r²SCAN+rVV10 gives the reaction O-[C4H12NSi]* + AlMe3 → O-AlMe2* + [C4H12NSi]Me (AlMe3 = trimethylaluminium) at a full inhibitor layer of bis(dimethylamino)dimethylsilane (bound by SiMe2(NMe2)2 + H* → SiC4H12N* + C2H7N; 2.1 per nm²) on OH-terminated amorphous SiO2 (4.1 OH nm⁻²) (surface cell area 1.45 nm²) (remark: one patch of a glass that a learned potential made; the slab has a lower form) a Bader partial charge on the reacting O atom in the transition-state structure of -1.67 e, a Bader partial charge on the reacting Si atom in the transition-state structure of 3.03 e, a Bader partial charge on the reacting Al atom in the transition-state structure of 2.41 e and a Bader partial charge on the reacting C atom in the transition-state structure of -0.78 e.